Simulation summary

compound  space group  theory  mean distance from the B site to its 6 nearest neighbours [Å]
YSc$_2$B$_3$N$_6$  C2  PBEsol  2.320
Sc3InB2N6  C2  r²SCAN  1.871
Sc2In3BN6  Cm  PBE  2.157
Sc$_2$BN$_3$  C2/m  PBE  2.086